Computed values

WPt5 [P4/mmm], at 20 GPa by rSCAN => average DOS within approximately ±0.2 eV of the Fermi level 1.045 states/eV per atom
BiLa3Sb3Y [Amm2] by HSEsol => average DOS within approximately ±0.2 eV of the Fermi level 0.079 states/eV per atom
AuHfIr [Cmcm] by r²SCAN+rVV10 => average DOS within approximately ±0.2 eV of the Fermi level 0.454 states/eV per atom
NiGe [P63/mmc] by PBEsol => average DOS within approximately ±0.2 eV of the Fermi level 0.476 states/eV per atom, mean Fermi velocity ⟨v_F⟩ 6.814 10⁵ m/s, relative total energy (P213 phase taken as zero) -98.39 meV atom⁻¹
Heusler Co2GaV by PBEsol+SOC => average DOS within approximately ±0.2 eV of the Fermi level 0.508 states/eV per atom, maximum site-projected spin moment 0.893 μ_B, max. abs. orbital moment on a single atom 0.021 μ_B
AlGaNb6 [Pm-3] by optB86b-vdW => average DOS within approximately ±0.2 eV of the Fermi level 1.427 states/eV per atom
GaMn4Si3Sr2 [Amm2] by HSEsol => average DOS within approximately ±0.2 eV of the Fermi level 0.321 states/eV per atom, spin polarisation of the electronic states near the Fermi level 11.95 %, maximum site-projected spin moment 3.721 μ_B
Ge2Mg2NSb3 [C2] by PBEsol => average DOS within approximately ±0.2 eV of the Fermi level 0.068 states/eV per atom
Mn2Se6Ti [P-3m1] by mBEEF => average DOS within approximately ±0.2 eV of the Fermi level 0.266 states/eV per atom, spin polarisation of the electronic states near the Fermi level 61.18 %, maximum site-projected spin moment 3.358 μ_B
monoclinic BaBiO3 [C2/m], +3.6% [010]/[100] shear strain by PBEsol => average DOS within approximately ±0.2 eV of the Fermi level 0.045 states/eV per atom, E_strain 2.366 meV atom⁻¹, tangential stress 1.103 GPa
Mo6Ta2W [C2/m], +2% axial strain in the [001] direction by HSE06 => average DOS within approximately ±0.2 eV of the Fermi level 0.386 states/eV per atom, E_strain 5.862 meV atom⁻¹, σ_uniaxial (tensile > 0) 6.040 GPa
CrMn8 [I4/mmm] by GAM (remark: doubtful: a missing or small moment may come from starting with too little spin, or none) => average DOS within approximately ±0.2 eV of the Fermi level 1.453 states/eV per atom
In2Ta3 [R-3m], at p = 2 GPa by r2SCAN => average DOS within approximately ±0.2 eV of the Fermi level 0.561 states/eV per atom
Fe5Pt3 [I4/mmm] by r2SCAN => average DOS within approximately ±0.2 eV of the Fermi level 0.796 states/eV per atom, spin polarisation of the electronic states near the Fermi level -63.96 %, G_H 37.77 GPa, modulus of elasticity (Hill average) 106.7 GPa, elastic constant C11 238.3 GPa, elastic constant C12 192.8 GPa
Au3Hf2Rh [P4mm] by OFR2 => average DOS within approximately ±0.2 eV of the Fermi level 0.436 states/eV per atom
AlMo5Ti [Fmm2] by HSE06 => average DOS within approximately ±0.2 eV of the Fermi level 0.529 states/eV per atom
LiPdSr2 [P4/mmm] by SCAN => average DOS within approximately ±0.2 eV of the Fermi level 0.671 states/eV per atom, mean Fermi velocity ⟨v_F⟩ 4.813 10⁵ m/s
GeMnVW [F-43m] by SCAN (remark: not the ground state; doubtful) => average DOS within approximately ±0.2 eV of the Fermi level 0.752 states/eV per atom, mean Fermi velocity ⟨v_F⟩ 3.397 10⁵ m/s
Al3PtTa2 [R-3m] by r²SCAN+SOC => average DOS within approximately ±0.2 eV of the Fermi level 0.411 states/eV per atom
Cd3S3SnTe [Amm2] by OFR2 => average DOS within approximately ±0.2 eV of the Fermi level 0.132 states/eV per atom
Co2Pd2Pt [I4mm], keeping the Co2Pd2Ni lattice by r2SCAN => average DOS within approximately ±0.2 eV of the Fermi level 0.905 states/eV per atom, spin polarisation of the electronic states near the Fermi level -61.76 %, maximum site-projected spin moment 2.052 μ_B, μ_orb of the most magnetic element 0.079 μ_B
TiMoCN [R3m] by LDA => average DOS within approximately ±0.2 eV of the Fermi level 0.386 states/eV per atom, mean Fermi velocity ⟨v_F⟩ 5.372 10⁵ m/s
Al4Ni5W [P4/mmm], biaxially strained by +3% in the (001) plane, cell otherwise fixed by v2-sregTM => average DOS within approximately ±0.2 eV of the Fermi level 0.633 states/eV per atom
NbSiV2 [Ama2], biaxial ε_∥ = +1%, (100) plane by PBEsol => average DOS within approximately ±0.2 eV of the Fermi level 1.458 states/eV per atom, E_strain 3.654 meV atom⁻¹, average in-plane normal stress (+ tensile, − compressive) 3.357 GPa
Ag8Si [I4/mmm] by OFR2 => average DOS within approximately ±0.2 eV of the Fermi level 0.258 states/eV per atom
SnSb [R3m] by r2SCAN => average DOS within approximately ±0.2 eV of the Fermi level 0.090 states/eV per atom
In2Mg [I4/mmm], +1.5% axial strain in the [110] direction by PBEsol => average DOS within approximately ±0.2 eV of the Fermi level 0.445 states/eV per atom, mean Fermi velocity ⟨v_F⟩ 11.02 10⁵ m/s, E_strain -0.224 meV atom⁻¹, σ_uniaxial (tensile > 0) 0.160 GPa
B2In2TiV3 [P3m1], keeping the TiV3In2C2 lattice by r²SCAN+D3(BJ) => average DOS within approximately ±0.2 eV of the Fermi level 0.466 states/eV per atom
Al5Rh4Ti [P4/mmm], biaxial ε_∥ = -1.5%, (001) plane by r2SCAN => average DOS within approximately ±0.2 eV of the Fermi level 0.309 states/eV per atom, E_strain 5.200 meV atom⁻¹, average in-plane normal stress (+ tensile, − compressive) -3.973 GPa
1T-PdTe2, biaxially strained by +3% in the (10-10) plane, cell otherwise fixed by PBEsol => average DOS within approximately ±0.2 eV of the Fermi level 0.499 states/eV per atom, mean Fermi velocity ⟨v_F⟩ 6.060 10⁵ m/s, E_strain 17.62 meV atom⁻¹, average in-plane normal stress (+ tensile, − compressive) 3.680 GPa
La5Ga4 [C2/m] by rSCAN => average DOS within approximately ±0.2 eV of the Fermi level 0.782 states/eV per atom
FeNbO6Pb2 [Fm-3m], [110] axis strained by +2.4%, remaining dimensions unchanged by PBEsol (remark: not the ground state) => average DOS within approximately ±0.2 eV of the Fermi level 0.146 states/eV per atom, spin polarisation of the electronic states near the Fermi level 3.94 %, maximum site-projected spin moment 3.945 μ_B, E_strain 4.749 meV atom⁻¹, σ_uniaxial (tensile > 0) 5.703 GPa [measured: unstrained PbFe0.5Nb0.5O3 (alloy, rhombohedral perovskite, R3): ordered moment 0.8 μB (polycrystal, for Fe, 77 K, neutron diffraction)]